Li2GaAlO4 (C2221) by GGA-PBE -> hole mass (harmonic mean over directions) 2.801 m_e
GaAl₃O₆ (R-3), (0001)-plane biaxial strain: +2%, cell clamped out of plane by GGA-PBEsol -> energy relative to the unstrained cell 11.72 meV/atom, mean in-plane stress, positive in tension 10.01 GPa